First-principles data

According to DFT (PBE), the (110) surface of BaSrO2 (space group P4/mmm) (13.6 Å film) has a calculated energy gap of 2.0 eV.
According to MEAM (force field), a neutral Fe vacancy in bcc Fe (space group Im-3m) (32-atom cell, from the pure elements) has a formation energy of 1.9 eV. As measured, Fe (Im-3m) has a vacancy formation energy of 154 kJ/mol, or 1.6 eV.
At the PBE0@PBE level, a (10-10) film of AlN (about 14 Å thick, with In for the outermost Al) shows a calculated E$_{g}$ (direct) of 2.429 eV.
At the DFT (PBEsol) level, the (11-20) surface of TiSiC2 (space group P3m1) (8.1 Å film) shows an ionization potential (IP) of 4.4 eV.
According to DFT (r2SCAN), the (11$\bar{2}$0) surface of NaYS$_{2}$ (sodium yttrium sulfide) (space group R$\bar{3}$m, no. 166) (4.0 Å thick layer) has a specific surface energy of 0.8 J m-2.
At the PW91 level, a Sb atom occupying a Te lattice site in MoSTe (space group P$\bar{3}$m1, no. 164) (1 of 8 replaced) (remark: doubtful: it includes the strain energy of another functional's geometry) shows a ΔE$_{sub}$ of 0.7 eV.
According to RPBE, spinel FeCo$_{2}$O$_{4}$ has an electronic density of states near the Fermi level (within about 0.4 eV) of 0.472 states/eV per atom, a DOS spin polarization near E$_{F}$ of -85.34 % and a maximum local spin moment of 3.417 μB.
At the DFT (PBEsol) level, a (110)-oriented CsCl-type ruthenium monosilicide surface (space group Pm$\bar{3}$m, no. 221) (4.1 Å thick layer) shows an electronic density of states near the Fermi level (within about 0.2 eV) of 0.806 states/eV per atom.